Calculated properties

crystal, symmetry, system, functional, remark, net f spin on the atom (in its PAW sphere) [electrons]
HfZrO4, Pc, "La on Hf's site, polar orthorhombic phase, Hf and Zr in alternate (001) planes, charge +1, spin 1, about C1 symmetry, nucleus: Zr with 7 O at 2.03 to 2.28 Å, 7.62 Å from the atom with the most spin", HSE06, "a lower, rearranged state exists; the defect's images may have set the spin's place", 0.001